We ran r2SCAN+rVV10 on Al (100) on CrO2 (100) and found that its work of separation is 4.11 J m⁻², its minimum distance across the interface d_min is 1.77 Å and its Φ(Al) − Φ(CrO2) is -2.14 eV. We ran r2SCAN+rVV10 on SrIn2P2 (0001) on BAs (111)B and found that its work of separation is 1.93 J m⁻², its minimum distance across the interface d_min is 1.92 Å and its interface dipole barrier is -0.68 eV.